DFT results

cubic La2O3 (Ia-3), B on O's site by r²SCAN (remark: may be far off, from a poor partition) => QTAIM charge of the B atom with the defect in the -2 charge state -1.71 e, QTAIM charge of the B atom with the defect in the -3 charge state -1.94 e